DFT results

1. β-nickel monoaluminide: r²SCAN bulk resistivity at room temperature 5.5 μΩ·cm [expt.: resistivity 9.3 μΩ cm (300 K)]
2. Ag2MgGaF7 [Imma], electrons: r2SCAN with spin–orbit coupling 300 K Seebeck coefficient when doped to 1e+18 carriers per cubic centimeter -414 μV/K, 300 K Seebeck coefficient when doped to 1e+19 carriers per cubic centimeter -222 μV/K, 300 K Seebeck coefficient when doped to 1e+20 carriers per cubic centimeter -74 μV/K
3. platinum(IV) pyrophosphate [P2$_{1}$/c]: r²SCAN maximum phonon frequency 1204 cm^-1, average phonon frequency ⟨ω⟩ 529 cm^-1, T$_{D}$ derived from the average phonon frequency 1015 K, widest phononic band gap 156 cm^-1, zero-point vibrational energy 98.4 meV per atom, constant-volume specific heat capacity at 298 K 0.417 J/g·K
4. SrCaO2 [R-3m], electrons: HSE06 with spin–orbit coupling 300 K Seebeck coefficient when doped to 1e+18 carriers per cubic centimeter -520 μV/K, 300 K Seebeck coefficient when doped to 1e+19 carriers per cubic centimeter -323 μV/K, 300 K Seebeck coefficient when doped to 1e+20 carriers per cubic centimeter -143 μV/K, 300 K Seebeck coefficient when doped to 1e+21 carriers per cubic centimeter -37 μV/K
5. Ca$_{2}$HfZrO$_{6}$ [P2$_{1}$/c]: r²SCAN maximum phonon frequency 782 cm^-1, average phonon frequency ⟨ω⟩ 324 cm^-1, T$_{D}$ derived from the average phonon frequency 621 K, widest phononic band gap 137 cm^-1, zero-point vibrational energy 60.2 meV per atom, constant-volume specific heat capacity at 298 K 0.448 J/g·K
6. SrHfGe$_{2}$O$_{7}$ [C2], at a temperature of 300 K: r²SCAN heat-carrier mean free path (median) 19 nm, median phonon group velocity (heat-carrying modes) 2.8 km/s, median phonon lifetime (heat-carrying modes) 5.6 ps
7. 2H-copper aluminum dioxide, free holes: r2SCAN with spin–orbit coupling 600 K Seebeck coefficient when doped to 1e+18 carriers per cubic centimeter 898 μV/K, 600 K Seebeck coefficient when doped to 1e+19 carriers per cubic centimeter 700 μV/K, 600 K Seebeck coefficient when doped to 1e+20 carriers per cubic centimeter 502 μV/K, 600 K Seebeck coefficient when doped to 1e+21 carriers per cubic centimeter 300 μV/K
8. Sc2Te [Pnma], at 600 K: r²SCAN ω at 50% κ$_{ph}$ accumulation (100 nm grains) 49 cm^-1, ω at 90% κ$_{ph}$ accumulation (100 nm grains) 109 cm^-1